First-principles data

We ran DFT (r2SCAN) on NbMnGe [P-62m] and found that its ρ<sub>calc</sub> is 7.93 g/cm3, its energy above the convex hull of competing phases is -65 meV atom⁻¹, its E<sub>coh</sub> per atom is 4.95 eV/atom and its N(E<sub>F</sub>) is 0.57 per eV per atom.